First-principles data

formula; case; theory; remark; bond dissociation energy at 0 K [eV]
reaction SiCl3(OAc)(g) → SiCl2(OAc)(g) + Cl(g); -; PBE0-D3(BJ)//ωB97X-D3(BJ); not checked against measurements; 4.63
gas-phase dissociation NEt3 → CH3CH2N(CH2)CH2CH3 + CH3; parent molecule: triethylamine; PBE0-D3(BJ)//ωB97X-D3(BJ); not checked against measurements; 3.24